{"formula": "a-In-Ga-O (cation ratio In:Ga = 1:5)", "case": "H atom (neighbours Ga at 1.57 Å (which has 3 O), Ga at 1.76 Å (4 O); nearest O at 2.29 and 2.52 Å) at an O vacancy holding one H (charge 0; as H on metal; the missing O was bonded to 3 Ga; nearest metals Ga at 1.7 Å, Ga at 1.8 Å, Ga at 2.2 Å, Ga at 3.4 Å and Ga at 3.5 Å)", "xc": "LAK on r2SCAN geometries", "remark": "not checked against measurements; a learned potential made the glass; it may ionize in a larger cell; this form is never the stable one in HSE06", "isotropic ¹H hyperfine coupling [MHz]": 14, "principal ¹H hyperfine value (smallest in size) [MHz]": 12.5, "principal ¹H hyperfine value (middle in size) [MHz]": 12.7, "principal ¹H hyperfine value (largest in size) [MHz]": 16.7}
{"formula": "a-Ga-Zn-O (cation ratio Ga:Zn = 5:1)", "case": "H atom (neighbours Ga at 1.59 Å (which has 4 O); nearest O at 2.53 and 2.57 Å) at an O vacancy holding one H (charge 0; as H on metal; the missing O was bonded to 3 Ga; nearest metals Ga at 1.6 Å, Ga at 1.7 Å, Ga at 1.9 Å, Zn at 3.2 Å and Ga at 3.3 Å)", "xc": "HSE06 on r2SCAN geometries", "remark": "not checked against measurements; a learned potential made the glass; this form is never the stable one in HSE06", "isotropic ¹H hyperfine coupling [MHz]": 12.4, "principal ¹H hyperfine value (smallest in size) [MHz]": 10.0, "principal ¹H hyperfine value (middle in size) [MHz]": 10.1, "principal ¹H hyperfine value (largest in size) [MHz]": 17.0}
{"formula": "amorphous 4:1:1 indium-gallium-zinc oxide", "case": "H atom (neighbours Zn at 1.75 Å (which has 4 O), Ga at 1.80 Å (4 O), In at 2.40 Å (4 O); nearest O at 2.52 and 2.55 Å) at an O vacancy holding one H (charge 0; as H on metal; the missing O was bonded to 2 In, 1 Ga and 1 Zn; nearest metals Zn at 1.9 Å, In at 1.9 Å, Zn at 2.7 Å, In at 2.7 Å and In at 3.5 Å)", "xc": "LAK on r2SCAN geometries", "remark": "not checked against measurements; a learned potential made the glass; it may ionize in a larger cell; this form is never the stable one in HSE06", "isotropic ¹H hyperfine coupling [MHz]": 31.6, "principal ¹H hyperfine value (smallest in size) [MHz]": 30.0, "principal ¹H hyperfine value (middle in size) [MHz]": 30.2, "principal ¹H hyperfine value (largest in size) [MHz]": 34.6}
{"formula": "a-In-Ga-O (cation ratio In:Ga = 2:1)", "case": "H atom (neighbours Ga at 1.83 Å (which has 4 O), In at 2.03 Å (4 O), In at 2.43 Å (5 O); nearest O at 2.47 and 2.56 Å) at an O vacancy holding one H (charge 0; as H on metal; the missing O was bonded to 2 In and 1 Ga; nearest metals Ga at 1.9 Å, In at 2.2 Å, In at 2.3 Å, In at 3.4 Å and In at 3.5 Å)", "xc": "HSE06 on r2SCAN geometries", "remark": "not checked against measurements; a learned potential made the glass; this form is never the stable one in HSE06", "isotropic ¹H hyperfine coupling [MHz]": 19.3, "principal ¹H hyperfine value (smallest in size) [MHz]": 16.5, "principal ¹H hyperfine value (middle in size) [MHz]": 17.1, "principal ¹H hyperfine value (largest in size) [MHz]": 24.4}
{"formula": "amorphous InGaZnO4", "case": "H atom (neighbours Zn at 1.66 Å (which has 4 O); nearest O at 1.96 and 2.36 Å) with the most spin in its sphere at interstitial H (charge 0; as H on metal; nearest metals Zn at 1.7 Å, Ga at 2.4 Å, In at 2.7 Å, Zn at 2.8 Å and Ga at 2.9 Å)", "xc": "LAK on r2SCAN geometries", "remark": "a learned potential made the glass; the structure isn't a minimum in HSE06; this form is never the stable one in HSE06", "isotropic ¹H hyperfine coupling [MHz]": 804, "principal ¹H hyperfine value (smallest in size) [MHz]": 801, "principal ¹H hyperfine value (middle in size) [MHz]": 803, "principal ¹H hyperfine value (largest in size) [MHz]": 806}
{"formula": "a-In-Zn-O (cation ratio In:Zn = 1:3)", "case": "H atom (neighbours Zn at 1.80 Å (which has 3 O), Zn at 1.81 Å (4 O); nearest O at 2.33 and 2.49 Å) at an O vacancy holding two H (charge +1; as two H on metals; the missing O was bonded to 1 In and 3 Zn; nearest metals In at 1.9 Å, Zn at 2.1 Å, Zn at 2.2 Å, Zn at 2.4 Å and In at 3.3 Å)", "xc": "r2SCAN", "remark": "a learned potential made the glass; the structure isn't a minimum in HSE06; this form is never the stable one in HSE06", "isotropic ¹H hyperfine coupling [MHz]": 664, "principal ¹H hyperfine value (smallest in size) [MHz]": 661, "principal ¹H hyperfine value (middle in size) [MHz]": 663, "principal ¹H hyperfine value (largest in size) [MHz]": 666}
{"formula": "a-In-Zn-O (cation ratio In:Zn = 2:1)", "case": "H atom (neighbours Zn at 1.75 Å (which has 4 O), In at 2.12 Å (5 O); nearest O at 2.40 and 2.56 Å) with the most spin in its sphere at interstitial H (charge 0; as H on metal; nearest metals Zn at 1.7 Å, In at 2.1 Å, Zn at 3.0 Å, Zn at 3.3 Å and In at 3.4 Å)", "xc": "r2SCAN", "remark": "a learned potential made the glass; the structure isn't a minimum in HSE06; this form is never the stable one in HSE06", "isotropic ¹H hyperfine coupling [MHz]": 759, "principal ¹H hyperfine value (smallest in size) [MHz]": 757, "principal ¹H hyperfine value (middle in size) [MHz]": 757, "principal ¹H hyperfine value (largest in size) [MHz]": 763}
{"formula": "amorphous In-Ga-Zn oxide (In:Ga:Zn = 1:1:2)", "case": "H atom (neighbours Zn at 1.70 Å (which has 4 O), Ga at 1.96 Å (4 O); nearest O at 2.15 and 2.32 Å) at interstitial H (charge 0; as H on metal; nearest metals Zn at 1.7 Å, Ga at 2.0 Å, Zn at 2.3 Å, Ga at 2.5 Å and Ga at 3.4 Å)", "xc": "HSE06 on r2SCAN geometries", "remark": "a learned potential made the glass; the structure isn't a minimum in HSE06; this form is never the stable one in HSE06", "isotropic ¹H hyperfine coupling [MHz]": 839, "principal ¹H hyperfine value (smallest in size) [MHz]": 836, "principal ¹H hyperfine value (middle in size) [MHz]": 839, "principal ¹H hyperfine value (largest in size) [MHz]": 843}
{"formula": "amorphous 5:1:6 indium-gallium-zinc oxide", "case": "H atom (neighbours In at 1.78 Å (which has 4 O); nearest O at 2.45 and 2.47 Å) at an O vacancy holding one H (charge 0; as H on metal; the missing O was bonded to 2 In and 2 Zn; nearest metals In at 2.0 Å, Zn at 2.0 Å, In at 2.2 Å, Zn at 2.7 Å and Ga at 3.6 Å)", "xc": "HSE06 on r2SCAN geometries", "remark": "not checked against measurements; a learned potential made the glass; this form is never the stable one in HSE06", "isotropic ¹H hyperfine coupling [MHz]": 60.1, "principal ¹H hyperfine value (smallest in size) [MHz]": 58.8, "principal ¹H hyperfine value (middle in size) [MHz]": 59.1, "principal ¹H hyperfine value (largest in size) [MHz]": 62.5}
{"formula": "amorphous In-Ga-Zn oxide (In:Ga:Zn = 1:4:1)", "case": "H atom (neighbours Zn at 2.04 Å (which has 5 O), Ga at 2.14 Å (5 O); nearest O at 2.18 and 2.36 Å) with the most spin in its sphere at interstitial H (charge 0; as H on metal; nearest metals Zn at 2.0 Å, Ga at 2.1 Å, Ga at 2.6 Å, Ga at 2.9 Å and Ga at 3.2 Å)", "xc": "LAK on r2SCAN geometries", "remark": "a learned potential made the glass; this form is never the stable one in HSE06", "isotropic ¹H hyperfine coupling [MHz]": 1141, "principal ¹H hyperfine value (smallest in size) [MHz]": 1136, "principal ¹H hyperfine value (middle in size) [MHz]": 1142, "principal ¹H hyperfine value (largest in size) [MHz]": 1144}
{"formula": "a-Ga-Zn-O (cation ratio Ga:Zn = 1:1)", "case": "H atom (neighbours Zn at 2.08 Å (which has 3 O); nearest O at 2.37 and 2.62 Å; H at 0.764 Å) at an O vacancy holding two H (charge +1; as H2; the missing O was bonded to 2 Ga and 2 Zn; nearest metals Ga at 1.9 Å, Zn at 2.4 Å, Zn at 3.0 Å, Zn at 3.0 Å and Ga at 3.1 Å)", "xc": "r2SCAN", "remark": "not checked against measurements; a learned potential made the glass; this form is never the stable one in HSE06", "isotropic ¹H hyperfine coupling [MHz]": 52.8, "principal ¹H hyperfine value (smallest in size) [MHz]": 51.2, "principal ¹H hyperfine value (middle in size) [MHz]": 51.8, "principal ¹H hyperfine value (largest in size) [MHz]": 55.4}
{"formula": "a-Ga2O3", "case": "H atom (nearest O at 1.005 and 2.96 Å; its O has Ga at 1.89 Å (which has 4 O), Ga at 2.05 Å (5 O)) at interstitial H (charge 0; as a hydroxyl; nearest metals Ga at 2.1 Å, Ga at 2.4 Å, Ga at 2.6 Å, Ga at 2.9 Å and Ga at 3.4 Å)", "xc": "r2SCAN", "remark": "not checked against measurements; a learned potential made the glass; this form is never the stable one in HSE06", "isotropic ¹H hyperfine coupling [MHz]": -4.8, "principal ¹H hyperfine value (smallest in size) [MHz]": -34.3, "principal ¹H hyperfine value (middle in size) [MHz]": -35.0, "principal ¹H hyperfine value (largest in size) [MHz]": 55.1}
{"formula": "amorphous 1:1:4 indium-gallium-zinc oxide", "case": "H atom (neighbours Zn at 1.80 Å (which has 3 O), Zn at 1.87 Å (4 O); nearest O at 2.13 and 2.31 Å) with the most spin in its sphere at an O vacancy holding two H (charge +1; as two H on metals; the missing O was bonded to 2 In and 2 Zn; nearest metals Zn at 2.0 Å, In at 2.0 Å, Zn at 2.2 Å, In at 2.9 Å and Ga at 3.0 Å)", "xc": "LAK on r2SCAN geometries", "remark": "a learned potential made the glass; the structure isn't a minimum in HSE06; this form is never the stable one in HSE06", "isotropic ¹H hyperfine coupling [MHz]": 720, "principal ¹H hyperfine value (smallest in size) [MHz]": 717, "principal ¹H hyperfine value (middle in size) [MHz]": 721, "principal ¹H hyperfine value (largest in size) [MHz]": 723}
{"formula": "amorphous 3:2:1 indium-gallium-zinc oxide", "case": "H atom (neighbours Ga at 1.57 Å (which has 3 O), Zn at 1.93 Å (4 O); nearest O at 2.43 and 2.63 Å) at an O vacancy holding one H (charge 0; as H on metal; the missing O was bonded to 1 Ga and 3 Zn; nearest metals Zn at 1.7 Å, Ga at 1.8 Å, Zn at 2.0 Å, In at 3.2 Å and Ga at 3.5 Å)", "xc": "r2SCAN", "remark": "not checked against measurements; a learned potential made the glass; this form is never the stable one in HSE06", "isotropic ¹H hyperfine coupling [MHz]": 4.7, "principal ¹H hyperfine value (smallest in size) [MHz]": 3.6, "principal ¹H hyperfine value (middle in size) [MHz]": 3.9, "principal ¹H hyperfine value (largest in size) [MHz]": 6.7}
{"formula": "amorphous In-Ga-Zn oxide (In:Ga:Zn = 2:1:1)", "case": "H atom (neighbours In at 1.86 Å (which has 4 O); nearest O at 2.43 and 2.69 Å) with the most spin in its sphere at interstitial H (charge 0; as H on metal; nearest metals In at 1.9 Å, Ga at 2.5 Å, In at 3.0 Å, Zn at 3.2 Å and In at 3.3 Å)", "xc": "r2SCAN", "remark": "a learned potential made the glass; the structure isn't a minimum in HSE06; this form is never the stable one in HSE06", "isotropic ¹H hyperfine coupling [MHz]": 665, "principal ¹H hyperfine value (smallest in size) [MHz]": 664, "principal ¹H hyperfine value (middle in size) [MHz]": 665, "principal ¹H hyperfine value (largest in size) [MHz]": 667}
{"formula": "amorphous 1:3:6 indium-gallium-zinc oxide", "case": "H atom (neighbours Zn at 1.71 Å (which has 4 O), Zn at 1.72 Å (4 O); nearest O at 2.43 and 2.46 Å) with the most spin in its sphere at interstitial H (charge 0; as H on metal; nearest metals Zn at 1.7 Å, Zn at 1.7 Å, Ga at 2.5 Å, Zn at 2.9 Å and In at 3.4 Å)", "xc": "LAK on r2SCAN geometries", "remark": "a learned potential made the glass; the structure isn't a minimum in HSE06; this form is never the stable one in HSE06", "isotropic ¹H hyperfine coupling [MHz]": 719, "principal ¹H hyperfine value (smallest in size) [MHz]": 717, "principal ¹H hyperfine value (middle in size) [MHz]": 719, "principal ¹H hyperfine value (largest in size) [MHz]": 721}
{"formula": "amorphous 2:1:3 indium-gallium-zinc oxide", "case": "H atom (neighbours Zn at 1.61 Å (which has 3 O), Zn at 1.74 Å (4 O), Zn at 1.88 Å (4 O); nearest O at 2.17 and 2.47 Å) at interstitial H (charge 0; as H on metal; nearest metals Zn at 1.6 Å, Zn at 1.7 Å, Zn at 1.9 Å, Zn at 3.2 Å and Zn at 3.2 Å)", "xc": "HSE06 on r2SCAN geometries", "remark": "a learned potential made the glass; the structure isn't a minimum in HSE06; this form is never the stable one in HSE06", "isotropic ¹H hyperfine coupling [MHz]": 563, "principal ¹H hyperfine value (smallest in size) [MHz]": 561, "principal ¹H hyperfine value (middle in size) [MHz]": 562, "principal ¹H hyperfine value (largest in size) [MHz]": 567}
{"formula": "a-In-Zn-O (cation ratio In:Zn = 1:5)", "case": "H atom (neighbours Zn at 1.69 Å (which has 4 O), Zn at 1.73 Å (3 O); nearest O at 2.31 and 2.50 Å) at interstitial H (charge 0; as H on metal; nearest metals Zn at 1.7 Å, Zn at 1.7 Å, Zn at 2.4 Å, Zn at 2.7 Å and Zn at 2.8 Å)", "xc": "r2SCAN", "remark": "a learned potential made the glass; this form is never the stable one in HSE06", "isotropic ¹H hyperfine coupling [MHz]": 542, "principal ¹H hyperfine value (smallest in size) [MHz]": 541, "principal ¹H hyperfine value (middle in size) [MHz]": 542, "principal ¹H hyperfine value (largest in size) [MHz]": 543}
{"formula": "a-In-Zn-O (cation ratio In:Zn = 1:2)", "case": "H atom (neighbours Zn at 1.64 Å (which has 3 O), Zn at 1.73 Å (3 O); nearest O at 2.58 and 2.68 Å) at an O vacancy holding one H (charge 0; as H on metal; the missing O was bonded to 1 In and 3 Zn; nearest metals In at 1.9 Å, Zn at 1.9 Å, In at 2.4 Å, In at 2.6 Å and Zn at 3.2 Å)", "xc": "r2SCAN", "remark": "not checked against measurements; a learned potential made the glass; it may ionize in a larger cell; this form is never the stable one in HSE06", "isotropic ¹H hyperfine coupling [MHz]": 10.6, "principal ¹H hyperfine value (smallest in size) [MHz]": 9.7, "principal ¹H hyperfine value (middle in size) [MHz]": 9.9, "principal ¹H hyperfine value (largest in size) [MHz]": 12.4}
{"formula": "amorphous In-Ga-Zn oxide (In:Ga:Zn = 2:1:2)", "case": "H atom (neighbours Ga at 1.75 Å (which has 4 O), Ga at 1.87 Å (4 O); nearest O at 2.56 and 2.60 Å) at an O vacancy holding one H (charge 0; as H on metal; the missing O was bonded to 2 In and 1 Ga; nearest metals Ga at 1.6 Å, In at 1.8 Å, In at 3.2 Å, Ga at 3.2 Å and Zn at 3.5 Å)", "xc": "HSE06 on r2SCAN geometries", "remark": "not checked against measurements; a learned potential made the glass; this form is never the stable one in HSE06", "isotropic ¹H hyperfine coupling [MHz]": 101, "principal ¹H hyperfine value (smallest in size) [MHz]": 97.0, "principal ¹H hyperfine value (middle in size) [MHz]": 98.0, "principal ¹H hyperfine value (largest in size) [MHz]": 108}
{"formula": "amorphous 3:1:2 indium-gallium-zinc oxide", "case": "H atom (neighbours In at 1.89 Å (which has 4 O), In at 1.91 Å (5 O); nearest O at 2.33 and 2.35 Å) at an O vacancy holding one H (charge 0; as H on metal; the missing O was bonded to 3 In and 1 Ga; nearest metals Zn at 1.7 Å, Ga at 1.8 Å, In at 2.5 Å, Zn at 2.9 Å and Zn at 3.5 Å)", "xc": "r2SCAN", "remark": "not checked against measurements; a learned potential made the glass; this form is never the stable one in HSE06", "isotropic ¹H hyperfine coupling [MHz]": 30.7, "principal ¹H hyperfine value (smallest in size) [MHz]": 30.1, "principal ¹H hyperfine value (middle in size) [MHz]": 30.2, "principal ¹H hyperfine value (largest in size) [MHz]": 31.9}
{"formula": "amorphous 1:2:1 indium-gallium-zinc oxide", "case": "H atom (neighbours Zn at 1.94 Å (which has 4 O); nearest O at 2.18 and 2.59 Å) with the most spin in its sphere at interstitial H (charge 0; as H on metal; nearest metals Zn at 1.9 Å, Ga at 2.7 Å, Ga at 3.0 Å, Ga at 3.2 Å and Zn at 3.4 Å)", "xc": "HSE06 on r2SCAN geometries", "remark": "a learned potential made the glass; the structure isn't a minimum in HSE06; this form is never the stable one in HSE06", "isotropic ¹H hyperfine coupling [MHz]": 1192, "principal ¹H hyperfine value (smallest in size) [MHz]": 1190, "principal ¹H hyperfine value (middle in size) [MHz]": 1193, "principal ¹H hyperfine value (largest in size) [MHz]": 1194}
{"formula": "a-In-Ga-O (cation ratio In:Ga = 1:1)", "case": "H atom (neighbours In at 1.77 Å (which has 4 O), In at 1.91 Å (5 O); nearest O at 2.34 and 2.67 Å) at an O vacancy holding one H (charge 0; as H on metal; the missing O was bonded to 3 In and 1 Ga; nearest metals In at 1.6 Å, Ga at 2.2 Å, In at 2.3 Å, In at 3.3 Å and Ga at 3.6 Å)", "xc": "LAK on r2SCAN geometries", "remark": "not checked against measurements; a learned potential made the glass; this form is never the stable one in HSE06", "isotropic ¹H hyperfine coupling [MHz]": 12.9, "principal ¹H hyperfine value (smallest in size) [MHz]": 11.5, "principal ¹H hyperfine value (middle in size) [MHz]": 12.0, "principal ¹H hyperfine value (largest in size) [MHz]": 15.2}
{"formula": "amorphous 10:1:1 indium-gallium-zinc oxide", "case": "H atom (neighbours Zn at 1.83 Å (which has 5 O), In at 2.44 Å (5 O); nearest O at 2.24 and 2.49 Å) with the most spin in its sphere at interstitial H (charge 0; as H on metal; nearest metals Zn at 1.8 Å, In at 2.4 Å, Ga at 2.7 Å, In at 3.0 Å and Ga at 3.1 Å)", "xc": "r2SCAN", "remark": "a learned potential made the glass; this form is never the stable one in HSE06", "isotropic ¹H hyperfine coupling [MHz]": 1033, "principal ¹H hyperfine value (smallest in size) [MHz]": 1029, "principal ¹H hyperfine value (middle in size) [MHz]": 1034, "principal ¹H hyperfine value (largest in size) [MHz]": 1037}
{"formula": "a-In-Zn-O (cation ratio In:Zn = 1:1)", "case": "H atom (neighbours Zn at 1.72 Å (which has 4 O), Zn at 1.78 Å (4 O), In at 2.43 Å (5 O); nearest O at 2.49 and 2.52 Å) at interstitial H (charge 0; as H on metal; nearest metals Zn at 1.7 Å, Zn at 1.8 Å, In at 2.4 Å, Zn at 3.2 Å and In at 3.3 Å)", "xc": "r2SCAN", "remark": "a learned potential made the glass; the structure isn't a minimum in HSE06; this form is never the stable one in HSE06", "isotropic ¹H hyperfine coupling [MHz]": 463, "principal ¹H hyperfine value (smallest in size) [MHz]": 462, "principal ¹H hyperfine value (middle in size) [MHz]": 463, "principal ¹H hyperfine value (largest in size) [MHz]": 464}
{"formula": "amorphous In-Ga-Zn oxide (In:Ga:Zn = 1:3:2)", "case": "H atom (neighbours Ga at 1.62 Å (which has 3 O), Ga at 1.84 Å (3 O); nearest O at 2.83 and 2.90 Å) at an O vacancy holding one H (charge 0; as H on metal; the missing O was bonded to 2 Ga and 1 Zn; nearest metals Ga at 1.8 Å, Ga at 1.9 Å, Zn at 2.6 Å, Ga at 3.5 Å and Zn at 3.6 Å)", "xc": "r2SCAN", "remark": "not checked against measurements; a learned potential made the glass; this form is never the stable one in HSE06", "isotropic ¹H hyperfine coupling [MHz]": 11.4, "principal ¹H hyperfine value (smallest in size) [MHz]": -0.1, "principal ¹H hyperfine value (middle in size) [MHz]": 0.2, "principal ¹H hyperfine value (largest in size) [MHz]": 33.9}
{"formula": "a-In-Zn-O (cation ratio In:Zn = 5:1)", "case": "H atom (neighbours Zn at 1.82 Å (which has 4 O), In at 2.11 Å (5 O), In at 2.16 Å (5 O), In at 2.38 Å (4 O); nearest O at 2.50 and 2.54 Å) at an O vacancy holding one H (charge 0; as H on metal; the missing O was bonded to 3 In and 1 Zn; nearest metals Zn at 2.1 Å, In at 2.1 Å, In at 2.2 Å, In at 2.4 Å and In at 3.4 Å)", "xc": "LAK on r2SCAN geometries", "remark": "not checked against measurements; a learned potential made the glass; it may ionize in a larger cell; this form is never the stable one in HSE06", "isotropic ¹H hyperfine coupling [MHz]": 21.7, "principal ¹H hyperfine value (smallest in size) [MHz]": 20.3, "principal ¹H hyperfine value (middle in size) [MHz]": 20.8, "principal ¹H hyperfine value (largest in size) [MHz]": 24.1}
{"formula": "amorphous Ga-Zn oxide (Ga:Zn = 2:1)", "case": "H atom (neighbours Ga at 1.71 Å (which has 3 O), Ga at 1.72 Å (4 O); nearest O at 2.50 and 2.54 Å) at an O vacancy holding one H (charge 0; as H on metal; the missing O was bonded to 3 Ga; nearest metals Ga at 1.7 Å, Ga at 1.9 Å, Ga at 2.2 Å, Zn at 3.1 Å and Ga at 3.1 Å)", "xc": "r2SCAN", "remark": "not checked against measurements; a learned potential made the glass; this form is never the stable one in HSE06", "isotropic ¹H hyperfine coupling [MHz]": 146, "principal ¹H hyperfine value (smallest in size) [MHz]": 136, "principal ¹H hyperfine value (middle in size) [MHz]": 138, "principal ¹H hyperfine value (largest in size) [MHz]": 165}
{"formula": "amorphous 4:2:3 indium-gallium-zinc oxide", "case": "H atom (neighbours In at 2.01 Å (which has 5 O), In at 2.18 Å (5 O); nearest O at 1.86 and 2.15 Å) with the most spin in its sphere at interstitial H (charge 0; as H on metal; nearest metals In at 2.0 Å, In at 2.2 Å, Ga at 2.3 Å, In at 2.5 Å and In at 3.3 Å)", "xc": "LAK on r2SCAN geometries", "remark": "a learned potential made the glass; this form is never the stable one in HSE06", "isotropic ¹H hyperfine coupling [MHz]": 952, "principal ¹H hyperfine value (smallest in size) [MHz]": 947, "principal ¹H hyperfine value (middle in size) [MHz]": 949, "principal ¹H hyperfine value (largest in size) [MHz]": 958}